MgRuRhSi (F-43m) | HSE06 | average DOS within approximately ±0.4 eV of the Fermi level: 0.223 states/eV per atom
trigonal W2Ta2S5Se3 (P3m1), neutral vacant Se site (site 3 of 3), 36-atom supercell | rev-vdW-DF2 | average DOS within approximately ±0.4 eV of the Fermi level: 0.325 states/eV per atom
tetragonal Mo7V (P4/mmm), substitutional Cr impurity at the Mo site (site 2 of 4), site fraction 1/28 | PBEsol | average DOS within approximately ±0.4 eV of the Fermi level: 0.581 states/eV per atom
tetragonal Al4InAg3La2 (P-4m2), neutral Ag on the La site, 30-atom supercell | r2SCAN | average DOS within approximately ±0.4 eV of the Fermi level: 0.404 states/eV per atom
5H-AlCaSi (P-6m2), substitutional Sn impurity at the Si site (site 3 of 3), site fraction 1/20 | LDA | average DOS within approximately ±0.4 eV of the Fermi level: 0.344 states/eV per atom
hexagonal GaPtZr (P63/mmc), neutral vacant Pt site, 36-atom supercell | PBEsol | average DOS within approximately ±0.4 eV of the Fermi level: 0.564 states/eV per atom
monoclinic Pt8YSr3 (Cm), neutral vacant Pt site (site 1 of 4), 36-atom supercell | r2SCAN | average DOS within approximately ±0.4 eV of the Fermi level: 0.555 states/eV per atom
hexagonal CuSrGe (P-6m2) | r2SCAN (remark: doubtful) | average DOS within approximately ±0.4 eV of the Fermi level: 0.521 states/eV per atom
Mg6In2N (Fm-3m), neutral In-on-N antisite, 72-atom cell | HSE06 | average DOS within approximately ±0.4 eV of the Fermi level: 0.342 states/eV per atom
monoclinic FeSc3Si3 (C2/m), substitutional Ta impurity at the Sc site (10-fold site), site fraction 1/18 | HSE06 | average DOS within approximately ±0.4 eV of the Fermi level: 0.379 states/eV per atom
monoclinic Pt2SnTaSe8 (Pm) | r2SCAN+D3(BJ) | average DOS within approximately ±0.4 eV of the Fermi level: 0.235 states/eV per atom
orthorhombic CoMn (Pmma) | BLYP | average DOS within approximately ±0.4 eV of the Fermi level: 1.161 states/eV per atom
tetragonal Al5NiTi (P4/mmm) | r2SCAN+rVV10 | average DOS within approximately ±0.4 eV of the Fermi level: 0.438 states/eV per atom
monoclinic Au2SiSb5Se6 (Cm), dopants on mutually distant sites | r2SCAN | average DOS within approximately ±0.4 eV of the Fermi level: 0.305 states/eV per atom
tetragonal Zn4YSr3 (P4/mmm) | optPBE-vdW | average DOS within approximately ±0.4 eV of the Fermi level: 0.709 states/eV per atom
orthorhombic NiTiHf (Pnma) | r2SCAN | average DOS within approximately ±0.4 eV of the Fermi level: 0.822 states/eV per atom